First-principles data

PBEsol ΔSCF on r²SCAN geometries run on IGZO in P2/m, Ga-site Si neighboring a vacant Zn site, Ga and Zn ordered in rows, charge -1, atom: Si with 4 O at 1.62 to 1.68 Å, part of the defect (remark: such values missed their lab check; the frozen core may make Si's shifts 10 to 20% too large) finished: Si 2p XPS chemical shift vs. Si on the Ga site (q = +1) = -0.78 eV